DFT results

the reaction Ta((CH3)3CN)(N(CH3)2)2(NH2)* → Ta((CH3)3CN)(HN(CH3)2)(N(CH3)2)(NH)* on N-terminated ε-TaN(10-11) by harmonic transition-state theory on r²SCAN+rVV10//rev-vdW-DF2 (remark: the same calculation in rev-vdW-DF2 missed its lab check on barriers) => log10 k_f(200 °C) in s⁻¹ 5.6, log10 k_f(300 °C) in s⁻¹ 7.1, log10 k_f(400 °C) in s⁻¹ 8.2, log10 of the reverse rate constant in s⁻¹ at 300 °C 3.1
the aqueous equilibrium [Ti(OH)4(H2O)2] + C5H9NO2 ⇌ [Ti(C5H8NO2)(OH)3(H2O)] + 2 H2O, ligand, in any protonation state: L-prolinate by ωB97M-V/SMD//B3LYP-D4 with 12 explicit outer waters plus a DLPNO-CCSD(T) correction found without them (remark: not checked against measurements, and ωB97M-V/SMD's mean absolute error on binding constants is 1.8 log units) => log10 equilibrium constant (25 °C) 7.9
clean TiN(100), C atom (bonded to 2 H, C and S) of intact adsorbed BuSH, at a coverage of 0.86/nm² by r²SCAN+rVV10 => internuclear distance of the carbon-hydrogen bond 1.09 Å, C–C bond length 1.52 Å, internuclear distance of the carbon-sulfur bond 1.83 Å, height relative to the topmost heavy atom of the surface before adsorption 3.2 Å
the gas-phase dissociative electron attachment e⁻ + Al(vinyl)Cl → AlCl⁻ + C2H3 by B2GP-PLYP-D3(BJ)//ωB97X-D3(BJ) (remark: not checked against measurements) => 0 K thermochemical threshold energy 1.75 eV
Si, oxygen interstitial defect paired with substitutional selenium, net magnetization 0 μB (q = +2), 1 μB (q = +1) by r²SCAN (remark: such barriers missed their lab check, and real ones can be far lower) => Marcus electron-capture barrier, q = +2 1.37 eV, E_b,p (classical, CC diagram, q = +1 before capture) 0.31 eV, Marcus barrier for valence-band hole capture by the +1 charge state 0.33 eV
Ge, substitutional nitrogen, each chemical potential set to the energy per atom of the pure element by HSE (remark: an unsure finite-size correction; not checked against measurements) => formation energy for E_F in the middle of the band gap 2.93 eV, ground-state defect charge for E_F − E_V = E_g/2 -1 e, formation energy in the 0 charge state with the Fermi level at the valence band maximum 3.04 eV, formation energy in the -1 charge state with the Fermi level at the valence band maximum 3.31 eV
a-InGaZnO4 (cooling rate 3 K/ps), Ga atom (bonded to 4 O; to 5 O without the defect; 2.14 Å from the defect) at an O vacancy (charge +2; the missing O was bonded to 2 Ga and 2 Zn; nearest metals Ga at 2.1 Å, Zn at 2.2 Å, Zn at 2.3 Å, Ga at 2.3 Å and In at 3.4 Å) by LAK on r²SCAN geometries (remark: such values missed their lab check; a learned potential made the glass) => C_Q (e²qQ/h) of ⁷¹Ga 21.5 MHz
S at the Σ19 (116)[1-10] symmetric tilt grain boundary in bcc Mo, interstitial, 1.63 solute atoms per nm² by r²SCAN + Landauer transport (remark: this method missed its lab check on pure metals' clean boundaries; may not be converged) => solute contribution to the specific grain boundary resistance 0.070 fΩ m², specific resistance 0.921 fΩ m², mean electron reflectivity 53.2 %, conductance per area from the Landauer formula 0.5776 ×10¹⁵ S/m²
bare Ta(110), ordered monolayer of the carboxylic acid C5H10O2 (R-COOH → RCOO* + ½ H2, R = butyl), 3.72 molecules per nm², 2 per cell by rev-vdW-DF2 (remark: not checked against measurements; a carboxylate has bent over, and binds through its carbon too) => monolayer formation energy per molecule from the uncoated substrate and the vapor (negative values favorable) -3.14 eV, reaction energy per unit area relative to the uncoated surface and gas-phase molecules (negative = favorable) -11.7 eV/nm²
isolated neutral Ru–I atom pair, lowest state found, φ defined by V(r) = (Z_1Z_2e²/4πε_0r)φ(r) by scalar-relativistic r²SCAN (remark: not checked against measurements) => screening function of the repulsive pair potential at 0.35 Å 0.0921, screening function of the repulsive pair potential at 0.4 Å 0.0726, screening function of the repulsive pair potential at 0.45 Å 0.0590, screening function of the repulsive pair potential at 0.5 Å 0.0488, screening function of the repulsive pair potential at 0.6 Å 0.0335, screening function of the repulsive pair potential at 0.7 Å 0.0225
pyridine adsorbed on bare monoclinic HfO2(-111), intact molecule, surface coverage 0.76 nm^-2 by r²SCAN+rVV10 => adsorption energy, defined as E(adsorbate/surface) − E(surface) − E(free adsorbate) -1.52 eV
(0001)-oriented β-Si3N4 with surface concentrations of 6.0 × 10¹⁴ NH2/cm² and 6.0 × 10¹⁴ NH/cm², surface N atom (bonded to 2 Si, and to Ga of the adsorbate; 1.4 Å below the adsorbate-free surface's top heavy atom) beside the adsorbed product of the step N-GaEt2* + NH3 → N-GaEt(NH2)* + C2H6 (earlier: GaEt3 binds at N-H and loses Et as C2H6), at a coverage of 0.67/nm² by PBEsol ΔSCF on r²SCAN+rVV10 geometries (remark: its lab check passed, but had no case like this; the product may have lower forms) => N 1s XPS binding energy referred to the vacuum level of the surface before adsorption and calibrated to a single measured peak 400.31 eV, ΔBE(N 1s) vs. the substrate peak -0.24 eV
the aqueous cleavage of the Si-N bond of Si(NHSiH3)F2-NHSiH3 (a cluster model of silicon nitride) by HF2⁻, 3 further explicit waters, etchant at 1 mol/L, an alternative to the lowest path found, associative path by ωB97M-V/C-PCM//B3LYP-D4 (remark: this method missed its lab check; ωB97M-V's Si-N barriers are far below those from measured etch rates) => Gibbs free energy barrier at 25 °C (largest rise from the reactants or any preceding minimum) 35.7 kJ/mol
gas-phase reaction WO2F → WO2 + F by r²SCAN-D4//PBE0-D3(BJ) => Δ_rH(298 K) 613.0 kJ/mol
α-cristobalite SiO2(101) with 4.9 single silanols per nm², O atom (in C2H6GaO; bonded to H and Ga; accepting an H bond from O) of the adsorbed product of the step O-GaEt2* + H2O → O-GaEt(OH)* + C2H6 (earlier: GaEt3 binds at O-H and loses Et as C2H6), coverage 0.61 per nm² by HSE06 ΔSCF on r²SCAN+rVV10 geometries (remark: not checked against measurements; the product may have lower forms) => O 1s core-level shift with respect to O bound to 2 H atoms in gaseous H2O -2.29 eV
reaction 1/2 [Cu(iPr-amd)]2(g) + 2 Al(C2H5)3(g) → CuAl(s) + Al(iPr-amd)(C2H5)2(g) + 4 C2H4(g) + 2 H2(g), iPr-amd: N,N'-diisopropylacetamidinate by ωB97M(2) with measured sublimation enthalpies and rev-vdW-DF2's formation energy of the solid (remark: the same calculation in ωB97M-V missed its lab check) => reaction enthalpy ΔH at T = 298 K 1.14 eV
2D MoS2 (one monolayer thick) after uptake of 0.7 O atoms per nm², surface area of 1.40 nm² per cell by r²SCAN+rVV10 => E_vac(modified) − E_vac(unmodified), each relative to the potential deep in the slab 0.28 eV
CH2CHCHCCH2* on NiSi(010) (Ni/Si termination, cell with b < a < c) by rev-vdW-DF2 (remark: this method missed its lab check on binding energies) => harmonic free energy of adsorption at 10 Pa and 200 °C -1.81 eV, harmonic free energy of adsorption at 10 Pa and 300 °C -1.49 eV, harmonic free energy of adsorption at 10 Pa and 400 °C -1.17 eV
LuNiC2 (space group Amm2), r2SCAN structure, axes a < b < c by LAK + Boltzmann transport with a constant mean free path (remark: the same calculation in r2SCAN missed its lab check; the lattice has imaginary phonons at 295 K in one or more functionals; so anisotropic that a polycrystal's value can lie far from the mean) => apparent carrier concentration from the magnitude of the mean Hall coefficient at 295 K 0.708 ×10²² cm⁻³, Hall mobility μ_H at 295 K per nanometer of mean free path 4.15 cm2/V·s
monoclinic HfZrO4 (space group Pc, no. 7), rhodium replacing hafnium, chemically ordered alloy, most stable configuration at every charge state by DD-r²SCAN (remark: not checked against measurements) => transition level ε(0/−) measured from the VBM 2.27 eV, dε(0/-1)/dP, referenced to the VBM 12 meV/GPa, ∂(E_CBM − ε(0/-1))/∂P 2 meV/GPa
Y/F co-doped SrHfO3 perovskite (1 Y replacing Hf and 1 F replacing O per 8 f.u.), lowest-energy config. found, stress = 0, SG P1, pseudocubic a ≤ b ≤ c by PBEsol on r²SCAN+rVV10 geometries (remark: not checked against measurements) => average Born effective charge of Sr along the a axis 2.49 e, average Born effective charge of Sr along the b axis 2.50 e, average c-axis Born charge of strontium 2.50 e, average Born effective charge of Hf along the a axis 5.51 e, average Born effective charge of Hf along the b axis 5.64 e, average c-axis Born charge of hafnium 5.61 e
4-layer stack of GaSe in AbbA BccB CaaC AbbA stacking, sites labeled bottom to top, uppercase for anions and lowercase for cations by HSE06 on r²SCAN+rVV10 geometries (remark: not checked against measurements) => wavefunction weight on layer 1 from the bottom at the conduction band edge E_c 22 %, wavefunction weight on layer 2 from the bottom at the conduction band edge E_c 33 %, wavefunction weight on layer 3 from the bottom at the conduction band edge E_c 29 %, wavefunction weight on layer 4 from the bottom at the conduction band edge E_c 16 %
the sublimation Al2(C7H16NO2)2(Me)4(s) → Al2(C7H16NO2)2(Me)4(g) (C7H16NO2 has SMILES COCCNCC(C)(C)[O-]), molecular crystal, space group P-1, 2 formula units per primitive cell by r²SCAN-D4//rev-vdW-DF2 (remark: the same calculation in rev-vdW-DF2 missed its lab check on differences between like compounds) => static sublimation energy without vibrational contributions 135.3 kJ/mol, sublimation enthalpy at 298 K, estimated as the static lattice energy magnitude minus 2RT 130.3 kJ/mol, D4 dispersion contribution to the static sublimation energy 86.4 kJ/mol
aqueous conversion of [CrOF4(H2O)] (distorted octahedral, singlet) to [CrOF4] (square pyramidal, singlet), equation balanced using liquid H2O by r²SCAN-D4/SMD//B3LYP-D4 with no outer waters (remark: not checked against measurements) => standard Gibbs energy difference (products − reactants) at 25 °C 10.6 kJ/mol